crystal  symmetry  case  method  result  experiment
CuBiLaS$_{4}$  I4mm  under 15 GPa  DFT-PBE  mean density of states in a window of roughly ±0.2 eV centred on E$_{F}$ 0.136 states/eV per atom  -
MoTiN$_{2}$  Pmm2  -  DFT-r2SCAN  formation enthalpy -1.26 eV atom⁻¹  -
VTaO$_{5}$  Pm  -  DFT-PBE  ⟨d⟩ from the V site to its 6 NNs 1.939 Å  -
PbF2  Fm-3m  started as fluorite  DFT-PBEsol  calculated E$_{g}$ 4.31 eV  band gap = 5.0 eV (cubic)
AlWHfC  P$\bar{6}$m2  under 4 GPa  DFT-PBEsol  relative volume variation -2.062 %  -
Al$_{4}$Ni$_{2}$CoRu  Pmmm  -  rVV10  calculated E$_{g}$ 0.00 eV  -
AlGaSb$_{2}$  R3m  -  PET-MAD-S 1.6 (machine-learned potential)  mean atomic volume 29.2 Å3/atom  -
Al5GaP6  P31m  -0.8% biaxial strain in the (0001) plane  PET-MAD-S 1.6 (machine-learned potential)  mean atomic volume 20.3 Å3/atom  -